DFT results

* Si3N4, Si knock-on, one simulation in a β-Si3N4-type supercell of 182 atoms at 0 K, 35.7 eV transferred to an atom bound to 4 nitrogen atoms, directed roughly 3° off [10-10] and 51° off the direction of a bonded atom, along a line passing 1.1 Å from the silicon atom 2.8 Å further on: r2SCAN (remark: not checked against measurements) potential energy over the perfect crystal's (at the trajectory's highest frame) 28.17 eV
* SiC [P6_3mc], C knock-on, 4H polytype, PKA on one of the inequivalent sites with 4 Si nearest neighbors, 192-atom supercell at 0 K, recoil toward a bonded neighbor about 3° off that bond axis, 3° from the closest bond direction, 68° from the c axis, impact parameter 0.1 Å with the Si atom 1.9 Å ahead, single trajectory at a PKA energy of 42.8 eV: PBEsol on r2SCAN geometries (remark: not checked against measurements) potential energy over the perfect crystal's (at the trajectory's highest frame) 32.08 eV